crystal; symmetry; functional; remark; result; experiment
CuFeF6; Fm-3m; r²SCAN+U and HSE06; has imaginary modes; "electronic permittivity 3.52; refractive index 1.87; birefringence 0.000; reflectance below the gap 0.093; electronic polarisability 11.8 Å³ per formula unit; highest polar longitudinal frequency 677 cm-1"; -
PdPt3S8; R-3m; r²SCAN and r²SCAN+rVV10; -; "electronic permittivity 12.7; ionic permittivity 1.06; refractive index 3.56; birefringence 1.225; reflectance below the gap 0.316; electronic polarisability 45.1 Å³ per formula unit"; -
CoAlW2O8 (cobalt aluminum tungsten oxide); P-1, triclinic; HSE06; -; "electronic permittivity 5.30; refractive index 2.30; birefringence 0.139; reflectance below the gap 0.156; electronic polarisability 17.7 Å³ per formula unit"; -
LiInS2; Pna21; r²SCAN; -; "electronic permittivity 4.58; ionic permittivity 2.95; refractive index 2.14; birefringence 0.043; reflectance below the gap 0.132; electronic polarisability 11.9 Å³ per formula unit"; refractive index 2.1508 (single crystal, at 1400 nm, middle principal value, as-grown)
CsGaHP3O10; C2, monoclinic; r²SCAN; has imaginary modes; "electronic permittivity 2.41; refractive index 1.55; birefringence 0.024; reflectance below the gap 0.047; electronic polarisability 17.5 Å³ per formula unit; highest polar longitudinal frequency 1379 cm-1"; -
Mg3Sn(CO3)4; R32, rhombohedral; HSE06; -; "electronic permittivity 3.00; refractive index 1.73; birefringence 0.197; reflectance below the gap 0.072; electronic polarisability 20.0 Å³ per formula unit"; -
Li2SnS3 (lithium tin sulfide); C2/c, monoclinic; r²SCAN; -; "electronic permittivity 6.05; ionic permittivity 15.0; refractive index 2.46; birefringence 0.187; reflectance below the gap 0.178; electronic polarisability 16.4 Å³ per formula unit"; -
Au2O3 (gold oxide); Fdd2, orthorhombic; HSE06; -; "electronic permittivity 6.67; refractive index 2.58; birefringence 0.632; reflectance below the gap 0.195; electronic polarisability 10.3 Å³ per formula unit"; -
TlAl(SO4)2; P-3m1, trigonal; HSE06; -; "electronic permittivity 2.52; refractive index 1.59; birefringence 0.005; reflectance below the gap 0.051; electronic polarisability 13.9 Å³ per formula unit"; -
Sb4O5Cl2; P21/c; r²SCAN and r²SCAN+rVV10; -; "electronic permittivity 4.76; refractive index 2.18; birefringence 0.105; reflectance below the gap 0.138; electronic polarisability 28.3 Å³ per formula unit; highest polar longitudinal frequency 880 cm-1"; -
BaAu2SnSeS3; P1, triclinic; r²SCAN and r²SCAN+rVV10; -; "electronic permittivity 6.58; ionic permittivity 5.46; refractive index 2.56; birefringence 0.346; reflectance below the gap 0.193; electronic polarisability 33.1 Å³ per formula unit"; -
IrBr3 (iridium bromide); C2/m, monoclinic; HSE06; -; "electronic permittivity 4.97; refractive index 2.23; birefringence 0.359; reflectance below the gap 0.145; electronic polarisability 14.2 Å³ per formula unit"; -